Within HSE06, an O vacancy with added S near the interface of amorphous HfO2 on amorphous InGaZn4O7 (0.6 Å into the amorphous InGaZn4O7 from interface 1) (remark: one site in one model; the glass itself may hold the carrier; the passivant doesn't stay bonded at the defect; includes a wider rearrangement of the stack; an unsure charge correction; this method missed its lab check) is found to have a transition level above valence band of amorphous InGaZn4O7 (+6/+4) of 1.82 eV.